monoclinic CsGeBr₂Cl (Cm), gap: HSE06, wavelength: 589, thickness: 500 by an independent-particle absorption spectrum (r2SCAN, shifted to HSE06's gap) -> theoretical height of the onset of absorption above the band gap 0.05 eV, refractive index at 589 nm 2.48, birefringence at 589 nm 0.522
rhombohedral SrPb₂TeO₆ (R-3), gap: HSE06, wavelength: 589, thickness: 500 by an independent-particle absorption spectrum (r2SCAN, shifted to HSE06's gap) -> theoretical height of the onset of absorption above the band gap 0.05 eV, spread of the onset of absorption between polarisations 0.00 eV, absorption coefficient at 589 nm 0.00 per μm, limiting solar efficiency of a film 500 nm thick 0.0 %, refractive index at 589 nm 2.19, birefringence at 589 nm 0.043
hexagonal ordered Hf₀.₅Zr₀.₅Br₂ (P-6m2), gap: HSE06, wavelength: 589, thickness: 500 by an independent-particle absorption spectrum (r2SCAN+rVV10, shifted to HSE06's gap) -> theoretical height of the onset of absorption above the band gap 0.81 eV, spread of the onset of absorption between polarisations 0.02 eV, absorption coefficient at 589 nm 21.02 per μm, limiting solar efficiency of a film 500 nm thick 12.0 %, refractive index at 589 nm 4.61, birefringence at 589 nm 2.930
orthorhombic K₂Cu₂TiSe₄ (P222), gap: HSE06, wavelength: 589, thickness: 500 by an independent-particle absorption spectrum (r2SCAN, shifted to HSE06's gap) -> theoretical height of the onset of absorption above the band gap 0.48 eV, spread of the onset of absorption between polarisations 0.12 eV, absorption coefficient at 589 nm 0.00 per μm, limiting solar efficiency of a film 500 nm thick 13.2 %, refractive index at 589 nm 2.83, birefringence at 589 nm 0.480
CsBaCrF6 (P63mc), gap: own, wavelength: 589, thickness: 500 by r2SCAN+U -> theoretical height of the onset of absorption above the band gap 0.16 eV, theoretical Kane energy of the transition across the least direct gap 0.01 eV, spread of the onset of absorption between polarisations 0.04 eV, absorption coefficient at 589 nm 0.00 per μm, limiting solar efficiency of a film 500 nm thick 0.0 %, Abbe number 55.5
orthorhombic Rb₅NaSe₃ (Amm2), gap: G0W0, wavelength: 589, thickness: 500 by an independent-particle absorption spectrum (r2SCAN+rVV10, shifted to G0W0's gap) -> theoretical height of the onset of absorption above the band gap 0.10 eV, spread of the onset of absorption between polarisations 0.18 eV, absorption coefficient at 589 nm 0.00 per μm, limiting solar efficiency of a film 500 nm thick 0.6 %, refractive index at 589 nm 1.90, birefringence at 589 nm 0.019
monoclinic ordered Sc₂I₁.₅Cl₁.₅ (Cm), gap: HSE06, wavelength: 589, thickness: 500 by an independent-particle absorption spectrum (r2SCAN+rVV10, shifted to HSE06's gap) -> theoretical height of the onset of absorption above the band gap 0.20 eV, spread of the onset of absorption between polarisations 0.28 eV, absorption coefficient at 589 nm 17.27 per μm, limiting solar efficiency of a film 500 nm thick 23.9 %, refractive index at 589 nm 1.92, birefringence at 589 nm 0.255
rhombohedral HoScS₃ (R32), gap: HSE06, wavelength: 589, thickness: 500 by an independent-particle absorption spectrum (PBE, shifted to HSE06's gap) (remark: 4f levels left out) -> theoretical height of the onset of absorption above the band gap 0.28 eV, spread of the onset of absorption between polarisations 0.07 eV, absorption coefficient at 589 nm 0.00 per μm, limiting solar efficiency of a film 500 nm thick 2.9 %, refractive index at 589 nm 2.78, birefringence at 589 nm 0.016